Simulation summary

compound & space group & case & theory & result \\
\hline
Ti2.5V1.5O7 & P1 & random alloy & r2SCAN+U & mean sizes of spin moments in atomic spheres (Ti) 0.12 μB; mean sizes of spin moments in atomic spheres (V) 1.59 μB \\
Fe2Ga3 & P-3m1 & (10-10) surface, ending in half a plane of Ga over FeGa & DFT-r2SCAN & outer atoms move out from slab middle (Ga) 0.01 Å \\
HgCdTe$_2$ & Pmn2$_1$ & Li$_\text{Cd}$ & DFT-HSE06 & transition level above valence band (0/-1) 0.04 eV; transition level below conduction band (0/-1) 0.68 eV \\
InAlTe$_3$ & Cc & Si$_\text{Al}$ & r2SCAN+rVV10 with HSE06 band edges & unpaired electrons (charge +1) 0.00; unpaired electrons (charge 0) 1; unpaired electrons (charge -1) 0.00 \\